Q: What does r²SCAN give for LaYPt4Ga4 in P4/nmm (2 + 2 superlattice)?
A: The density of states within about 0.4 eV of the Fermi level is 0.533 states/eV per atom.

Q: What does GGA-PBEsol give for LuGe in Cmcm, no. 63?
A: The density of states within about 0.4 eV of the Fermi level is 0.440 states/eV per atom.

Q: What does r²SCAN give for CoFeZr₄ in I422, no. 97?
A: The density of states within about 0.4 eV of the Fermi level is 0.941 states/eV per atom.

Q: What does TPSS give for IrRuGaTi in F4̄3m, no. 216 (1 + 1 superlattice)?
A: The density of states within about 0.4 eV of the Fermi level is 0.255 states/eV per atom.

Q: What does GGA-PBEsol give for GaAu₂ in Pnma, no. 62?
A: The density of states within about 0.4 eV of the Fermi level is 0.254 states/eV per atom.

Q: What does LDA give for Zn₂Sc₃Y₃N₂ in R3̄m, no. 166 (1 + 1 superlattice)?
A: The density of states within about 0.4 eV of the Fermi level is 0.849 states/eV per atom.

Q: What does r²SCAN give for Mg₂Ca₆CN in P4/mmm, no. 123 (2 + 2 superlattice)?
A: The density of states within about 0.4 eV of the Fermi level is 0.773 states/eV per atom.

Task: estimate the HSE result for ordered Pd₂Al₁.₅Ga₁.₅ in P2/m, no. 10 (1 + 1 superlattice).
Answer: density of states within about 0.4 eV of the Fermi level 0.201 states/eV per atom

Task: estimate the AM05 result for alpha-PdTi.
Answer: density of states within about 0.4 eV of the Fermi level 1.196 states/eV per atom

Task: estimate the v2-sregTM result for Co₂FeMnGe₂ in Pmc2₁, no. 26 (1 + 1 superlattice).
Answer: density of states within about 0.4 eV of the Fermi level 0.567 states/eV per atom, spin polarisation near the Fermi level -34.13 % and largest spin moment on one atom 3.287 μB

Task: estimate the LAK result for InAlAg₂La in I4mm, no. 107 (1 + 1 superlattice).
Answer: density of states within about 0.4 eV of the Fermi level 0.549 states/eV per atom

Q: What does TM give for Ag₂BaSb₂ in I4/mmm, no. 139?
A: The density of states within about 0.4 eV of the Fermi level is 0.377 states/eV per atom.

Task: estimate the TM result for RuNiSrSi₂ in I4̄m2, no. 119.
Answer: density of states within about 0.4 eV of the Fermi level 0.431 states/eV per atom

Q: What does WC give for Zn₄AuCuPt₂La₂ in P4̄m2, no. 115 (1 + 1 superlattice)?
A: The density of states within about 0.4 eV of the Fermi level is 0.555 states/eV per atom.

Q: What does GGA-PBEsol give for Cu₃YAsP in P3̄m1, no. 164 (2 + 2 superlattice)?
A: The density of states within about 0.4 eV of the Fermi level is 0.129 states/eV per atom.

Task: estimate the GGA-PBEsol result for NiCoMn₆ in P6̄m2, no. 187 (1 + 1 superlattice).
Answer: density of states within about 0.4 eV of the Fermi level 1.360 states/eV per atom, spin polarisation near the Fermi level 0.43 % and largest spin moment on one atom 0.140 μB

Q: What does WC give for Ca2PtRhSi2 in P-4m2 (1 + 1 superlattice)?
A: The density of states within about 0.4 eV of the Fermi level is 0.570 states/eV per atom.

Task: estimate the MS2 result for Ti₂ZrHfGe₈ in Pmm2, no. 25 (1 + 1 superlattice).
Answer: density of states within about 0.4 eV of the Fermi level 0.341 states/eV per atom

Task: estimate the optB88-vdW result for Ru₂LaAsSi in I4mm, no. 107.
Answer: density of states within about 0.4 eV of the Fermi level 0.425 states/eV per atom

Task: estimate the LDA result for YAgSi in P63/mmc.
Answer: density of states within about 0.4 eV of the Fermi level 0.422 states/eV per atom

Q: What does GGA-PBEsol give for LiPd4In in F-43m?
A: The density of states within about 0.4 eV of the Fermi level is 0.609 states/eV per atom.

Task: estimate the r2SCAN+rVV10 result for MoTiSe₂Te₂ in P3m1, no. 156.
Answer: density of states within about 0.4 eV of the Fermi level 0.403 states/eV per atom

Task: estimate the GGA-PBEsol result for MnNi4Cu3 in P4/mmm.
Answer: density of states within about 0.4 eV of the Fermi level 1.040 states/eV per atom, spin polarisation near the Fermi level 17.97 %, largest spin moment on one atom 2.869 μB, magnetocrystalline anisotropy (positive for an easy axis) -0.007 meV/atom, magnetocrystalline anisotropy per volume (positive for an easy axis) -0.096 MJ/m³ and orbital moment of the most magnetic element 0.015 μB

Task: estimate the LDA (VWN) result for Ag₄Mg₆SrBa in Pmmm, no. 47 (1 + 1 superlattice).
Answer: density of states within about 0.4 eV of the Fermi level 0.542 states/eV per atom